- hexagonal Li₃P(0001) covered by fcc Cu(111): r²SCAN+rVV10 minimum interfacial distance 2.27 Å, interface dipole (ID) 2.88 eV
- cubic Mg₂Sn(111) covered by fcc Cu(111): r²SCAN+rVV10 minimum interfacial distance 2.40 Å, interface dipole (ID) 1.60 eV